At the r2SCAN+rVV10 level, Nb$_2$PTe$_2$ (space group R$\bar{3}$m) shows a λ$_{dip}$ (reflectance) of 700 nm and a reflectance at the dip minimum of 40 %. According to r2SCAN, RhOsEuSi$_2$ (space group I$\bar{4}$m2) has a λ$_{dip}$ (reflectance) of 500 nm and a reflectance at the dip minimum of 43 %. At the r2SCAN level, AuIr$_4$Ta$_5$ (space group P4/mmm) shows a λ$_{dip}$ (reflectance) of 680 nm and a reflectance at the dip minimum of 40 %. According to r2SCAN+rVV10, BaYSe2 (space group R3m) has a λ$_{dip}$ (reflectance) of 600 nm and a reflectance at the dip minimum of 7 %. At the r2SCAN level, Ga$_6$Au$_3$Y$_2$ (space group P$\bar{6}$2m) shows a λ$_{dip}$ (reflectance) of 560 nm and a reflectance at the dip minimum of 50 %. At the r2SCAN level, Os$_2$BaP$_2$ (space group I4/mmm) shows a λ$_{dip}$ (reflectance) of 420 nm and a reflectance at the dip minimum of 34 %. At the r2SCAN level, NiMo$_2$TiP$_4$ (space group P$\bar{3}$m1) shows a λ$_{dip}$ (reflectance) of 630 nm and a reflectance at the dip minimum of 46 %. According to r2SCAN, Ga$_6$PdLa (space group P4/mmm) has a λ$_{dip}$ (reflectance) of 670 nm and a reflectance at the dip minimum of 54 %. At the r2SCAN level, Rh$_2$Mg$_2$Ca (space group P4/mbm) shows a λ$_{dip}$ (reflectance) of 460 nm and a reflectance at the dip minimum of 49 %. At the r2SCAN level, BaSrAg2 (space group Fm-3m) shows a λ$_{dip}$ (reflectance) of 670 nm and a reflectance at the dip minimum of 30 %. At the r2SCAN+rVV10 level, In$_2$Ba$_6$NF (space group Fm$\bar{3}$m) shows a λ$_{dip}$ (reflectance) of 420 nm and a reflectance at the dip minimum of 28 %. At the r2SCAN level, Ga$_2$Au$_2$Mg (space group P6$_3$/mmc) shows a λ$_{dip}$ (reflectance) of 460 nm and a reflectance at the dip minimum of 64 %. At the r2SCAN level, In$_5$Mg$_5$Ba$_2$ (space group Pmmm) shows a λ$_{dip}$ (reflectance) of 480 nm and a reflectance at the dip minimum of 61 %. At the r2SCAN level, In$_8$Ir$_4$Sr (space group I4/mmm) shows a λ$_{dip}$ (reflectance) of 440 nm and a reflectance at the dip minimum of 35 %. At the r2SCAN level, Ga$_6$Y (space group P4/nbm) shows a λ$_{dip}$ (reflectance) of 520 nm and a reflectance at the dip minimum of 63 %. At the r2SCAN level, Zn$_{11}$PtSc (space group C2/m) shows a λ$_{dip}$ (reflectance) of 500 nm and a reflectance at the dip minimum of 53 %.